DFT results

Calculations on Li₃NbS₄ [P-43m, #215] ((001) in-plane biaxial strain of +1.5%) with DFT (PBEsol) yield a total energy per atom referenced to zero strain of 0.886 meV atom⁻¹ and a half-trace of the in-plane stress tensor (compression negative) of 0.462 GPa.
Calculations on In₄SbAs₃ [P-43m, #215] ((001) in-plane biaxial strain of +1%) with DFT (PBEsol) yield a total energy per atom referenced to zero strain of 0.845 meV atom⁻¹ and a half-trace of the in-plane stress tensor (compression negative) of 0.619 GPa.